Calculated properties

Si: silicon with 3 P added and 4 Si removed, in charge state +1, structure 4ed56d by PBEsol → energy from the start -1.57 eV